First-principles data

Calculations on the gas-phase dissociative electron attachment e⁻ + MoCp → Mo⁻ + Cp with ωB97M-V//ωB97X-D3(BJ) (remark: not checked against measurements) yield a thermochemical reaction threshold ΔE(0 K) of 1.76 eV.

With PBE0-D3(BJ)//ωB97X-D3(BJ), we obtain for the gas-phase ionizing electron–CF3CO collision yielding O + CF3C⁺ + 2e with the ion in a rearranged structure (parent molecule: trifluoroacetyl radical) (remark: not checked against measurements) a thermochemical reaction threshold ΔE(0 K) of 16.46 eV.

Calculations on the gas-phase dissociative electron attachment e⁻ + C2H5I → CH2ICH2⁻ (as loosely held pieces) + H (parent molecule: iodoethane) with r²SCAN-D4//ωB97X-D3(BJ) (remark: not checked against measurements) yield a thermochemical reaction threshold ΔE(0 K) of 0.79 eV.

With CCSD(T)//ωB97X-D3(BJ), we obtain for the gas-phase DEA reaction SiFCl2Br + e⁻ → SiFClBr⁻ + Cl (remark: not checked against measurements) a thermochemical reaction threshold ΔE(0 K) of 1.87 eV.

With ωB97M-V//ωB97X-D3(BJ), we obtain for the dissociative (e,2e) ionization of gas-phase Mo(C2H4)(CO) to CO⁺ and neutral Mo(C2H4) (remark: not checked against measurements; a ground state's spin is unsure) a thermochemical reaction threshold ΔE(0 K) of 15.30 eV.

With B2GP-PLYP-D3(BJ)//ωB97X-D3(BJ), we obtain for the gas-phase dissociative electron attachment e⁻ + Me2S → SMe⁻ + CH3 (parent molecule: dimethyl sulfide) (remark: not checked against measurements) a thermochemical reaction threshold ΔE(0 K) of 1.26 eV.

Calculations on the dissociative (e,2e) ionization of gas-phase Hf(OH)3 to OH⁺ and neutral Hf(OH)2 with PBE0-D3(BJ)//ωB97X-D3(BJ) (remark: not checked against measurements) yield a thermochemical reaction threshold ΔE(0 K) of 18.43 eV.

With B2GP-PLYP-D3(BJ)//ωB97X-D3(BJ), we obtain for the gas-phase DEA reaction OsOF4 + e⁻ → OsF4⁻ + O (remark: not checked against measurements) a thermochemical reaction threshold ΔE(0 K) of 1.07 eV.

Calculations on electron-impact cracking of CoF(CO)2 gas to CoF(CO)⁺ + CO + 2e⁻ with r²SCAN-D4//ωB97X-D3(BJ) (remark: not checked against measurements) yield a thermochemical reaction threshold ΔE(0 K) of 10.51 eV.

With ωB97M-V//ωB97X-D3(BJ), we obtain for dissociative electron attachment to gas-phase Mn(allyl) yielding allyl⁻ and Mn (remark: not checked against measurements) a thermochemical reaction threshold ΔE(0 K) of 0.38 eV.

Calculations on the gas-phase dissociative electron attachment e⁻ + SnCl3(NEtMe) → SnCl3⁻ + NEtMe with ωB97M-V//ωB97X-D3(BJ) (remark: not checked against measurements) yield a thermochemical reaction threshold ΔE(0 K) of -1.60 eV.

With r²SCAN-D4//ωB97X-D3(BJ), we obtain for the gas-phase dissociative ionization e⁻ + Ge(NH2)4 → Ge(NH2)3 + NH2⁺ + 2 e⁻ (remark: not checked against measurements) a thermochemical reaction threshold ΔE(0 K) of 14.54 eV.

Calculations on the gas-phase dissociative ionization e⁻ + Cu(acac)(N2) → Cu(acac)⁺ + N2 + 2 e⁻ (acac: acetylacetonato) with B2GP-PLYP-D3(BJ)//ωB97X-D3(BJ) (remark: not checked against measurements; the double hybrid and the other functionals disagree) yield a thermochemical reaction threshold ΔE(0 K) of 9.25 eV.

Calculations on the gas-phase ion-pair formation e⁻ + Ru(MeCp) → Ru⁺ + MeCp⁻ + e⁻ with CCSD(T)//ωB97X-D3(BJ) (remark: not checked against measurements; some of this molecule's thresholds have a large triples correction; an atom's spin-orbit lowering may be too small) yield a thermochemical reaction threshold ΔE(0 K) of 8.96 eV.

With PBE0-D3(BJ)//ωB97X-D3(BJ), we obtain for the gas-phase dissociative ionization e⁻ + SnEtCl3 → SnCl3⁺ + C2H5 + 2 e⁻ (remark: not checked against measurements) a thermochemical reaction threshold ΔE(0 K) of 11.35 eV.

Calculations on the gas-phase dissociative electron attachment e⁻ + BMe(NH2)2 → B(NH2)2⁻ + CH3 with PBE0-D3(BJ)//ωB97X-D3(BJ) (remark: not checked against measurements) yield a thermochemical reaction threshold ΔE(0 K) of 4.44 eV.

With ωB97M-V//ωB97X-D3(BJ), we obtain for the gas-phase dissociative ionization e⁻ + MePO3H2 → PO(OH)2 + CH3⁺ + 2 e⁻ (parent molecule: methylphosphonic acid) (remark: not checked against measurements) a thermochemical reaction threshold ΔE(0 K) of 13.75 eV.

With B2GP-PLYP-D3(BJ)//ωB97X-D3(BJ), we obtain for the gas-phase dissociative ionization e⁻ + MoCpCl(CO)2 → MoCl(CO)2 + Cp⁺ + 2 e⁻ (remark: not checked against measurements; a ground state's spin is unsure) a thermochemical reaction threshold ΔE(0 K) of 12.63 eV.

Calculations on the gas-phase dissociative ionization e⁻ + Mo(NtBu)2(NMe2) → Mo(NtBu)(NMe2)⁺ + NtBu + 2 e⁻ with B2GP-PLYP-D3(BJ)//ωB97X-D3(BJ) (remark: not checked against measurements; a ground state's spin is unsure; spin-contaminated) yield a thermochemical reaction threshold ΔE(0 K) of 11.51 eV.

With r²SCAN-D4//ωB97X-D3(BJ), we obtain for the gas-phase dissociative ionization e⁻ + GaHMe → GaMe + H⁺ + 2 e⁻ (remark: not checked against measurements) a thermochemical reaction threshold ΔE(0 K) of 15.36 eV.

With r²SCAN-D4//ωB97X-D3(BJ), we obtain for the loss of H⁻ from RuHCl on gas-phase electron attachment to leave neutral RuCl (remark: not checked against measurements; a ground state's spin is unsure) a thermochemical reaction threshold ΔE(0 K) of 1.90 eV.

With PBE0-D3(BJ)//ωB97X-D3(BJ), we obtain for the gas-phase dissociative electron attachment e⁻ + AlF(NH2)2 → AlF(NH2) + NH2⁻ (remark: not checked against measurements) a thermochemical reaction threshold ΔE(0 K) of 3.85 eV.

With r²SCAN-D4//ωB97X-D3(BJ), we obtain for the gas-phase dissociative electron attachment e⁻ + GeMe3(SiH3) → GeMe3⁻ + SiH3 (remark: not checked against measurements) a thermochemical reaction threshold ΔE(0 K) of 1.83 eV.

With CCSD(T)//ωB97X-D3(BJ), we obtain for the gas-phase dissociative ionization e⁻ + MoCl4(NH2) → MoCl3(NH2) + Cl⁺ + 2 e⁻ (remark: not checked against measurements; some of this molecule's thresholds have a large triples correction) a thermochemical reaction threshold ΔE(0 K) of 15.41 eV.